{"formula": "hexagonal AgIn", "sg": "P6/mmm", "case": "Li-on-Ag substitution (Li_Ag), 1 in 18", "xc": "HSE06", "energy of substitution [eV]": -0.5}
{"formula": "stannite Cu2CdSnS4", "sg": "I-42m", "case": "Fe substituting for Cu, 1 in 8", "xc": "MS-PBEl", "remark": "doubtful: it includes the strain energy of another functional's geometry", "energy of substitution [eV]": 0.2}
{"formula": "orthorhombic SrCoO2Br", "sg": "Cmcm", "case": "Te-on-Br substitution (Te_Br), 1 in 6", "xc": "r²SCAN+rVV10", "remark": "doubtful: it includes the strain energy of another functional's geometry", "energy of substitution [eV]": 2.9}
{"formula": "tetragonal GeSi7", "sg": "I-42m", "case": "P-on-Si substitution (P_Si) (site 2 of 3), 1 in 28", "xc": "r2SCAN", "energy of substitution [eV]": 0.3}
{"formula": "orthorhombic BaMg2Ga6", "sg": "Immm", "case": "K-on-Ba substitution (K_Ba), 1 in 4", "xc": "WC", "remark": "doubtful: it includes the strain energy of another functional's geometry", "energy of substitution [eV]": 1.5}
{"formula": "La2Rh3ZnP4", "sg": "P-4m2", "case": "Li substituting for Zn, 1 in 4", "xc": "PET-MAD-S 1.6 (machine-learned potential)", "energy of substitution [eV]": -0.9}
{"formula": "hexagonal SrCo2Al9", "sg": "P6/mmm", "case": "Fe-on-Co substitution (Fe_Co), 1 in 4", "xc": "PET-OMat-S (machine-learned potential)", "energy of substitution [eV]": 0.5}
{"formula": "monoclinic Zn2Ti3O8", "sg": "C2/m", "case": "Sb-on-Zn substitution (Sb_Zn), 1 in 4", "xc": "r²SCAN+D3(BJ)-ATM", "energy of substitution [eV]": 2.4}
{"formula": "Au7Zn", "sg": "Fm-3m", "case": "Hg substituting for Zn, 1 in 4", "xc": "SCAN+rVV10", "remark": "doubtful: it includes the strain energy of another functional's geometry", "energy of substitution [eV]": 0.6}
{"formula": "TiAl3-type TaPd3", "case": "Sn-on-Pd substitution (Sn_Pd) (site 2 of 2), 1 in 27", "xc": "PET-OMAD-S (machine-learned potential)", "energy of substitution [eV]": 1.1}
{"formula": "rock-salt InP", "sg": "Fm-3m", "case": "Sn substituting for P, 1 in 27", "xc": "PBEsol", "remark": "doubtful", "energy of substitution [eV]": 0.5}
{"formula": "trigonal HgZn5S5Se", "sg": "P3m1", "case": "P-on-S substitution (P_S) (site 5 of 5), 1 in 20", "xc": "PBEsol", "energy of substitution [eV]": 2.2}